Computed values

r2SCAN predicts that Sr2YScPt4Zn2 (No. 21) has a density of 9.193 g/cm3, an average nearest-neighbor distance of 2.805 angstrom, a cell length a of 6.031 angstrom, a b-axis lattice constant of 12.11 angstrom, a unit cell dimension c of 6.035 angstrom and an average distance from Sc to its 8 nearest neighbors of 2.841 angstrom.
r2SCAN+D3(BJ) gives Ti3Se5S (No. 157) a density of 4.920 g/cm3, an average nearest-neighbor distance of 2.484 angstrom, a cell length a of 6.077 angstrom, a unit cell dimension c of 6.021 angstrom, an average distance from Se to its 3 nearest neighbors of 2.546 angstrom and an average distance from S to its 3 nearest neighbors of 2.411 angstrom.